First-principles data

At the PBEsol with a finer k-mesh on r²SCAN+rVV10 geometries level, a (001)-oriented ferroelectric KNbO3 film (P4mm) sandwiched between short-circuited rhodium-terminated RhAl(001) electrodes (NbO2-terminated film of 17 cation planes, RhAl electrodes (CsCl structure) coherently strained to the film, sharp interfaces, monodomain) (remark: the same calculation in r2SCAN+rVV10 missed its lab check; the electrode is strained by up to 5.6%; sensitive to the k-mesh; carriers spilled into the film in r2SCAN+rVV10, so barriers and fields reflect a pinned band edge, not the interface; includes any change in the interface's bonding) shows a switching-induced shift of the electron injection barrier (P away from minus toward the electrode) of 0.41 eV.
According to r²SCAN+rVV10//rev-vdW-DF2, the reaction O3* → O2* + O* on Ir(111) precovered with 5.8 O per nm² (1.03 nm² cell) (remark: the same calculation in rev-vdW-DF2 missed its lab check on clean surfaces' barriers; an adsorbed state may be short-lived; it may split as it lands; no saddle was found on the path) has an E_max(proposed path) − E(adsorbed reactant) of 0.00 eV.
According to DD-RSH-CAM, Si on As's site in In3AlAs4 in P-43m (an ordered alloy) (remark: this method missed its lab check) has a highest stable charge state of 0.00 e and a lower limit of the stable charge states of -1 e.
At the PBEsol (partly with r²SCAN force constants) + T-matrix and Boltzmann transport level, S_As in zinc-blende InAs in F-43m (defect charge +1, concentration 1e20 cm⁻³, carrier-phonon scattering not included) (remark: the same calculation in r2SCAN missed its lab check on dopants that give free carriers; the defect's scattering is probably a little low; the host's gap nearly or wholly closes in this functional) shows an avg. phonon-defect relaxation rate 1/τ_def (f = 0.5 THz) of 0.015 ns⁻¹, an avg. phonon-defect relaxation rate 1/τ_def (f = 1 THz) of 0.78 ns⁻¹, an avg. phonon-defect relaxation rate 1/τ_def (f = 1.5 THz) of 24 ns⁻¹ and an avg. phonon-defect relaxation rate 1/τ_def (f = 2 THz) of 18 ns⁻¹.